Computed values

AlY2LaO6 (R3, No. 146) | r²SCAN | lattice parameter a: 5.637 Å | c: 14.77 Å | crystallographic density Dx: 5.391 g/cm^3 | average nearest-neighbour interatomic distance: 2.061 Å | mean bond length at the Y site for 6-fold coordination: 2.285 Å